DFT results

At the r2SCAN level, the LiGdGeSiN4(101) surface [I-4] (remark: may be polar) shows a surface energy of 1.8 J m-2. According to r2SCAN, a dilute Cu solute in Na7Li [P4/nmm] has a Cu solution energy E_sol of 0.65 eV, a solution enthalpy ΔH_sol of Cu at the solid solubility limit of 0.72 eV, a change in crystal volume on incorporating a single copper impurity of -26.7 Å3 and a ΔH_sol(saturation) − ΔH_sol(elemental reference) of 0.07 eV. According to HSE06, RhBO3 [R-3c] has a mean atomic volume of 9 A^3/atom. According to r2SCAN, the (100) facet of lithium thallium tin bromide (Li6TlSn8Br24) [C2] has a surface energy of 0.1 J m-2.